AgGaSnSiP4 (Pc, No. 7); r2SCAN; density 4.35 g/cm³; energy above competing phases 29 meV/atom; cohesive energy 3.60 eV/atom
InAl(BO3)2 (R-3, No. 148); HSE06; computed least direct gap 6.06 eV; computed band gap with spin-orbit coupling 6.00 eV